{"formula": "tetraboron carbide (B4C)", "sg": "Cm, monoclinic", "case": "Au interstitial (Au(i))", "xc": "DFT (r2SCAN)", "remark": "this charge state isn't settled", "Bader charge of the Au atom in charge state +2 [e]": -0.16, "Bader charge of the Au atom in charge state +1 [e]": -0.16, "Bader charge of the Au atom in charge state -2 [e]": -0.66, "Bader charge of the Au atom in charge state -3 [e]": -0.66}